DFT results

PW6B95-D3(BJ)//ωB97X-D3(BJ) predicts that the gas-phase protolysis Pt(acac)2 + HCl → Pt(acac)Cl + Hacac (Hacac: acetylacetone (enol), acac: acetylacetonate) (remark: the same calculation in ωB97M-V missed its lab check on transition metals' reaction enthalpies) has a reaction enthalpy at 298 K of 108.4 kJ/mol.
r2SCAN predicts that an H atom (of a hydroxyl; nearest O at 0.978 and 1.92 Å; its O has Zn at 2.02 Å (which has 4 O), Zn at 2.12 Å (4 O), In at 2.15 Å (5 O)) at interstitial H (charge +1; as a hydroxyl; nearest metals Zn at 2.3 Å, Zn at 2.4 Å, In at 2.6 Å, Zn at 2.7 Å and Ga at 2.9 Å) in amorphous InGaZnO4 of low density (4.75 g/cm³) (remark: such values missed their lab check, which had only other elements; a learned potential made the glass) has a quadrupole coupling C_Q of ²H of 0.255 MHz and a field-gradient asymmetry η of 0.08.
LAK + Boltzmann transport with a constant relaxation time predicts that RbAg5Se3 (#125) (r2SCAN structure) (remark: the same calculation in r2SCAN missed its lab check on Hall coefficients for a constant mean free path; its Fermi surface is small, so slight doping could change this greatly; a component's sign depends on the scattering that is assumed; so anisotropic that a polycrystal's value can lie far from the mean) has an ordinary weak-field Hall coefficient at 295 K (negative if electron-like) (field along a) of -4120 ×10⁻¹⁰ m³/C, an ordinary weak-field Hall coefficient at 295 K (negative if electron-like) (field along c) of -3440 ×10⁻¹⁰ m³/C and an ordinary weak-field Hall coefficient at 295 K (negative if electron-like) (averaged over directions) of -3890 ×10⁻¹⁰ m³/C.
PBE0-D3(BJ)//ωB97X-D3(BJ) predicts that the product complex of the gas-phase ligand exchange GaF3 + Si2H6 → GaHF2 + SiH3SiH2F (singlet) (remark: not checked against measurements) has an enthalpy at 298 K relative to the separated reactants of -111.5 kJ/mol.
HSE06 predicts that a substitutional Se dopant in diamond cubic Si (#227) (charge +1, spin 1/2, about Td symmetry, nucleus: Si with 3 Si at 2.34 Å and 1 Se at 2.53 Å, with the most spin, mean of 4 alike) (remark: the isotropic part lacks core polarization) has a principal ²⁹Si hyperfine value (smallest in size) of -9.42 MHz, a principal ²⁹Si hyperfine value (middle in size) of -9.42 MHz and a principal ²⁹Si hyperfine value (largest in size) of -47.0 MHz.
HISS predicts that an N vacancy with added 2 H near the interface of Si3N4 on Si(001) (0.1 Å into the Si from interface 1) (remark: one site in one model; the same calculation in HSE06 missed its lab check) has a transition level above valence band of Si (+1/0) of 0.65 eV.
scalar-relativistic PBE0 gives an isolated pair of neutral Ga and Xe atoms (lowest electronic state found, relative to the separate atoms) (remark: not checked against measurements) an interaction energy (1.3 Å apart) of 57.64 eV, an interaction energy (1.4 Å apart) of 40.22 eV, an interaction energy (1.5 Å apart) of 28.26 eV, an interaction energy (1.6 Å apart) of 19.96 eV, an interaction energy (1.8 Å apart) of 10.08 eV and an interaction energy (2 Å apart) of 5.151 eV.
r²SCAN-D4/SMD//B3LYP-D4 predicts that the aqueous cleavage of the Si-O bond of Si(CH3)3-OSi(OH)3 (a cluster model of a silylated oxide or low-k film) by water (helped by NH3) (3 further explicit waters, etchant at 1 mol/L, direct path with no adduct) (remark: this method missed its lab check) has a Gibbs energy barrier at 25 °C (largest rise from the reactants or any minimum reached first) of 82.2 kJ/mol and a log10 of the Eyring rate per bond in s⁻¹ (25 °C, 1 mol/L of etchant) of -1.6.
binary-encounter-Bethe (BEB) theory on Hartree-Fock orbitals with an ωB97M-V threshold gives gaseous MeCp (name: methylcyclopentadienyl radical) (remark: not checked against measurements; its ionization threshold is unsure) a total electron-impact ionization cross section at 8 eV of 0.00396 Å², a total electron-impact ionization cross section at 10 eV of 0.460 Å², a total electron-impact ionization cross section at 12 eV of 1.05 Å², a total electron-impact ionization cross section at 15 eV of 2.15 Å², a total electron-impact ionization cross section at 20 eV of 4.87 Å² and a total electron-impact ionization cross section at 30 eV of 9.08 Å².
r²SCAN+rVV10 predicts that the etch step *RuF3 + *F → RuF4(g) (the Ru is an adatom, and takes F from the terrace) on Ru(0001) with 8.9 F per nm² on its terrace (1.01 nm² cell) has a Ru-F distance at the transition state (a bond that the reaction forms) of 2.44 Å, a Ru-F distance at the transition state (a bond that the reaction breaks) of 2.62 Å and a lower bound on the transition state's imaginary frequency of 96 cm-1.
transition-state theory on r²SCAN+rVV10 predicts that the reaction N-H* + MoCl5 → N-MoCl4* + HCl at a full inhibitor layer of acetic acid (bound by AcOH + NH2* → C2H3O2* + NH3; 4.3 per nm²) on non-crystalline Si3N4 with 4.3 surface NH2 and 4.3 surface NH per square nanometer (1.16 nm² cell, gas at 10 Pa) (remark: not checked against measurements; a higher saddle may lie on the way; from a constrained structure, not a true saddle; its edge-sharing tetrahedra may be unusually reactive; one patch of a glass that a learned potential made; the by-product is still bonded; the slab has a lower form; with estimated vibrations) has a log10 of the net rate per site in s⁻¹, ignoring competing reactions (250 °C) of 1.9, a log10 of the net rate per site in s⁻¹, ignoring competing reactions (400 °C) of 1.0 and a log10 of the net rate per site in s⁻¹, ignoring competing reactions (550 °C) of 0.5.
harmonic transition-state theory on RPBE//rev-vdW-DF2 gives the reaction Ti(CH3CH(CH3)O)(NH)* → Ti(CH3CH(CH3)O)* + NH* on N/Ti-terminated TiN(100) a log10 of the forward rate constant in s⁻¹ (200 °C) of -12.0, a log10 of the forward rate constant in s⁻¹ (300 °C) of -7.5, a log10 of the forward rate constant in s⁻¹ (400 °C) of -4.4 and a log10 of the backward rate constant in s⁻¹ (300 °C, per site at unit coverages) of 11.8.
HSE06 on r²SCAN geometries predicts that sulfur on the carbon sublattice at the C core of a basal 90° Shockley partial in SiC (#186) (4H polytype, Burgers vector 1/3⟨1-100⟩, line along ⟨11-20⟩, glide plane (0001), core structure: glide set, with the double-period reconstruction, one defect per 12.3 Å of line) (remark: not checked against measurements) has a most stable charge state (at the core, Fermi level at mid-gap) of 1 e, a most stable charge state (in the bulk, Fermi level at mid-gap) of 2 e, a transition level above the bulk valence band (+2/+1, at the core) of 1.23 eV, a transition level above the bulk valence band (+1/0, at the core) of 1.90 eV, a transition level above the bulk valence band (+2/+1, in the bulk) of 2.59 eV and a transition level above the bulk valence band (+1/0, in the bulk) of 2.80 eV.
rev-vdW-DF2 predicts that adsorbed SiClI3 on the silicon-terminated (210) surface of TiSi (indexed with b < c < a) (remark: this method missed its lab check on binding energies; an adsorbate has partly split; some starts fell apart, so it may be short-lived) has a harmonic free energy of adsorption at 10 Pa (200 °C) of -1.04 eV, a harmonic free energy of adsorption at 10 Pa (300 °C) of -0.78 eV and a harmonic free energy of adsorption at 10 Pa (400 °C) of -0.53 eV.
rev-vdW-DF2 with spin-orbit coupling predicts that a 6-layer stack of InSe in AbbA BccB CaaC AbbA BccB CaaC stacking (sites lettered from the bottom, anions in capitals) (remark: not checked against measurements) has a mean electrostatic potential at layer 2's atoms minus layer 1's (from the bottom) of 14.8 mV, a mean electrostatic potential at layer 3's atoms minus layer 2's (from the bottom) of -0.6 mV, a mean electrostatic potential at layer 4's atoms minus layer 3's (from the bottom) of -4.0 mV, a mean electrostatic potential at layer 5's atoms minus layer 4's (from the bottom) of -8.7 mV and a mean electrostatic potential at layer 6's atoms minus layer 5's (from the bottom) of -28.7 mV.
r²SCAN+rVV10 predicts that the reaction Mg(C5H5)2(g) → MgC5H5* + C5H5* (dissociative adsorption; MgC5H5 goes to the N atom and C5H5 to the Ga atom) at two top atoms that surface each other across a trough (bare Ga and bare N) on clean GaN(10-10) (1.32 nm² cell) (remark: this method missed its lab check on barriers; a higher saddle may lie on the way; a lower path may exist; crowded by its periodic images; the saddle covers only a later part of the step) has an activation barrier (from the start of the path) of 0.43 eV, a transition-state energy (relative to the separated reactants) of -2.28 eV and a reverse barrier of 0.18 eV.
rev-vdW-DF2//PBE0-D3(BJ) gives the gas-phase reaction Al(CH3CH(CH2)CH3)2(MeCp) → AlH(CH3CH(CH2)CH3)(MeCp) + CH3C(CH2)CH3 (remark: the same calculation in ωB97M-V missed its lab check) a reaction enthalpy at 298 K of 89.4 kJ/mol.
r²SCAN+rVV10 gives CoCp(CO)2 adsorbed on bare anatase TiO2(101) (coverage 0.86 per nm², intact) a shortest bond from adsorbate O to surface Ti of 2.39 Å, a largest change in Co-C bond length on adsorption of -0.043 Å, a largest change in C-C bond length on adsorption of 0.036 Å and a largest change in C-O bond length on adsorption of 0.015 Å.
r²SCAN with HSE06 band edges predicts that Sc on the Hf site in ferroelectric orthorhombic HfO2 (remark: this method missed its lab check) has a highest stable charge of 1 e and a lowest stable charge of -1 e.
ωB97M-V/C-PCM//B3LYP-D4 gives the aqueous cleavage of the Si-C bond of Si(OH)3-CH2NH2 (a cluster model of a low-k film, as made or after a plasma) by HF2⁻ (3 further explicit waters, etchant at 1 mol/L, associative path) (remark: this method missed its lab check; the change with temperature is unreliable; B3LYP-D4 and ωB97M-V disagree, so the saddle may be misplaced) a log10 of the Eyring rate per bond in s⁻¹ (80 °C, 1 mol/L of etchant) of -1.8.
optB88-vdW//rev-vdW-DF2 gives CH3CH(CH3)CH3 adsorbed on the Al/Rh-terminated RhAl(110) surface (remark: the same calculation in rev-vdW-DF2 missed its lab check on binding energies) a harmonic free energy of adsorption at 10 Pa (200 °C) of 0.55 eV, a harmonic free energy of adsorption at 10 Pa (300 °C) of 0.77 eV and a harmonic free energy of adsorption at 10 Pa (400 °C) of 1.00 eV.
r²SCAN+rVV10 gives one Pd atom adsorbed on 2% biaxially tensile-strained free-standing pristine graphene (remark: not checked against measurements) a barrier to pass through the sheet from where it lands of 10.29 eV.
PBEsol ΔSCF on r²SCAN+rVV10 geometries predicts that a Cl atom (in Cl3Hf; bonded to Hf, and to Ir of the surface) of the adsorbed product of the step HfCl4 → HfCl3* + Cl* on bare Ir(111) (coverage 0.98 per nm²) (remark: its lab check passed, but had no case like this; the product may have lower forms) has a core-level Cl 2p3/2 binding energy (from the Fermi level, calibrated to one measured line) of 198.75 eV.
transition-state theory on rev-vdW-DF2//r²SCAN+rVV10 gives the reaction RuO4 → RuO3* + O* at a full inhibitor layer of 3-hexyne (bound by hexyne → C6H9* + ½ H2; 2.7 per nm²) on bare Cu(111) slab (1.48 nm² cell, gas at 10 Pa) (remark: not checked against measurements; the inhibitors move aside, over an unknown barrier; with estimated vibrations) a Arrhenius activation energy of the reaction from the adsorbed state (250 °C) of 0.61 eV, a log10 of the rate constant of the reaction from the adsorbed state in s⁻¹ (250 °C) of 7.3, a log10 of the reverse rate constant in s⁻¹ (250 °C) of 10.3 and a log10 of the forward rate per site in s⁻¹, ignoring the reverse reaction (250 °C) of 4.3.
r²SCAN-D4//ωB97X-D3(BJ) gives the gas-phase dissociation SeH(SMe) → Se(SMe) + H (remark: not checked against measurements) a bond dissociation energy at 0 K of 2.63 eV.
r²SCAN+rVV10 on rescaled r²SCAN geometries gives a C interstitial defect in CoSi (#198) (another low site, C next to 3 Co and 3 Si, 1.77 Å from the nearest ideal Si site) (remark: not checked against measurements) a relative energy (above r2SCAN's most stable site, which has C next to 2 Si and 3 Co; without zero-point energy) of 0.05 eV.
scalar-relativistic ωB97M-V gives an isolated neutral La–W atom pair (lowest electronic state found, relative to the separate atoms) (remark: not checked against measurements; lacks spin-orbit coupling, which matters here) an interaction energy (1.8 Å apart) of 3.479 eV, an interaction energy (2 Å apart) of -1.506 eV and an interaction energy (2.2 Å apart) of -2.743 eV.
r2SCAN predicts that an In atom (bonded to 5 O; 3.94 Å from the defect) at interstitial H (charge -1; as a hydroxyl; nearest metals In at 2.5 Å, In at 2.5 Å, In at 2.6 Å, In at 2.8 Å and In at 2.8 Å) in am-In2O3 (remark: such values missed their lab check, which had only other elements; a learned potential made the glass; it may ionize in a larger cell; metals trap two of the electrons, and in HSE06 such forms are almost never as stable as charge +1; includes a lasting rearrangement of the glass) has a quadrupole coupling C_Q of ¹¹⁵In of -138 MHz and a field-gradient asymmetry η of 0.57.
r2SCAN predicts that an In atom (bonded to 6 O; 3.88 Å from the defect) at an O vacancy (charge +2; the missing O was bonded to 2 In, 1 Ga and 1 Zn; nearest metals Zn at 2.1 Å, In at 2.4 Å, Ga at 2.5 Å, In at 2.7 Å and Zn at 3.3 Å) in a-In–Ga–Zn–O with cation ratio In:Ga:Zn = 3:1:1 (remark: not checked against measurements; a learned potential made the glass; includes a lasting rearrangement of the glass; without the cell's charged background, about 0.2 eV higher per unit of positive charge; with the core hole its sign may differ) has an initial-state In 1s binding-energy shift (relative to its element's mean in the defect-free film) of 0.07 eV and an initial-state In 1s binding-energy shift (relative to the same atom without the defect) of 0.14 eV.
ωB97M-V//r²SCAN+rVV10 gives the reaction O-H* + MoCp2H2 → O-MoH2(C5H5)* + CpH (MoCp2H2 = bis(cyclopentadienyl)dihydridomolybdenum) on amorphous SiO2 with 4.1 OH per 100 Å² of surface (1.45 nm² cell) (remark: r2SCAN+rVV10 missed its lab check on barriers; one patch of a glass that a learned potential made; the adsorbed and transition states count from slightly different forms of the surface; the reference surface relaxed to a lower form; the slab has a lower form) an activation barrier (from the adsorbed state) of 1.56 eV.
r2SCAN gives a H interstitial defect complexed with Al on the Ge site in rutile GeO2 (#136) (charge 0, atom: O with 1 H at 0.99 Å, 1 Al at 1.99 Å and 2 Ge at 1.99 to 2.03 Å, 1.0 Å from the defect) a Bader charge of O (ground state) of -1.36 e and a change in the Bader charge of O (from the perfect crystal) of -0.07 e.
PBEsol gives rutile-type IrO2 (remark: not checked against measurements) a product ρλ of resistivity and mean free path (constant mean free path, along a) of 10.6 ×10⁻¹⁶ Ω m², a product ρλ of resistivity and mean free path (constant mean free path, along c) of 15.3 ×10⁻¹⁶ Ω m² and a product ρλ of resistivity and mean free path (constant mean free path, averaged over directions) of 11.8 ×10⁻¹⁶ Ω m².